{"formula": "low-density amorphous structure of InGaZnO₄ at 5.53 grams per cubic centimetre", "case": "O atom (bonded to 2 In and 2 Zn; 2.51 Å from the defect) at interstitial H (charge -1; as H on metal; nearest metals Zn at 1.7 Å, In at 1.9 Å, Zn at 3.0 Å, Ga at 3.3 Å and Ga at 3.5 Å)", "xc": "r2SCAN", "remark": "not checked against measurements; a learned potential made the glass; usually not the lowest form at this charge; without the cell's charged background, about 0.2 eV higher per unit of positive charge; with the core hole its sign may differ", "O 1s BE shift (initial state only) vs. mean O BE of the defect-free film [eV]": -0.42, "initial-state O 1s core-level binding energy shift relative to the same atom in the defect-free structure [eV]": -0.51}